With r²SCAN, we obtain for B1 NZr a net moment of 0.00 μB per atom.
With r²SCAN, we obtain for thiospinel CuS4Ti2 (space group Fd-3m, No. 227) a mean voltage with Li down to 0.05 V of 1.12 V, a capacity for Li down to 0.05 V of 746 mAh/g and a change of volume with Li down to 0.05 V of 84 %.
With r2SCAN+rVV10, we obtain for BiInTe (space group P-3m1, No. 164) a density of 6.86 g/cm³, an energy above competing phases of 37 meV/atom, a cohesive energy of 2.83 eV/atom and a states at Fermi level of 0.04 per eV per atom.
Calculations on As4SiTe8 (space group F-43m, No. 216) with derived from diffusion Monte Carlo on cohesion (with LDA's fixed nodes) and from the RPA on formation and cohesion (on r2SCAN's orbitals) yield a shortfall of the RPA's cohesive energy of 0.11 eV per atom.
With r2SCANh, we obtain for BeCdGe2As4 (space group I-4) a calculated least direct gap of 1.23 eV, a density of 5.28 g/cm³ and an energy above competing phases of 40 meV/atom.
Calculations on Co4Ge2Hf3Si2(121) (space group Immm, No. 71) with r²SCAN yield a work function of 4.39 eV.
With r2SCAN+U, we obtain for As2CoO6 (space group P-31m, No. 162) a net moment of 0.00 μB per atom.
With r2SCAN+U, we obtain for F5MoTl2 (space group Pnma, No. 62) a net moment of 0.00 μB per atom.
Calculations on Bi2KPt(0001) (space group R3m, No. 160) with r²SCAN yield a surface energy of 0.36 J/m².
Calculations on Ga2HgO4 (space group Fd-3m, No. 227) with evGW0 yield a calculated band gap of 2.60 eV.
Calculations on As2Cs2In2O (space group C2/m, No. 12) with HSE06, with r2SCAN's spin-orbit correction yield a calculated band gap in the cell of 1.68 eV.
Calculations on Co3Fe2Ge (space group P-3m1, No. 164) with r²SCAN yield a bulk modulus of 200 GPa.
Calculations on thiospinel Cr2MgS4 with HSE yield a calculated least direct gap of 2.88 eV and a density of 3.24 g/cm³.
With r²SCAN, we obtain for AgCa (space group Cmcm, No. 63) a density of 4.58 g/cm³, an energy above competing phases of -31 meV/atom, a cohesive energy of 2.78 eV/atom and a states at Fermi level of 0.62 per eV per atom.
Calculations on BiInS2 (space group Cmcm, No. 63) with r²SCAN yield a shear modulus of 14 GPa and a Young's modulus of 36 GPa.
Calculations on Ca4Bi2O (space group I4/mmm) with AFQMC on cohesion (with the RPA's size correction) yield a cohesive energy by AFQMC of 3.82 eV per atom and a share of the cohesive energy that comes from correlation of 38.9 %.